Ru atom dissolved interstitially in amorphous WO3, charge +3, mean over cells' lowest sites by r2SCAN (remark: this method missed its lab check; a learned potential made the glass) => separation of the ruthenium atom from its closest neighbor 1.85 angstrom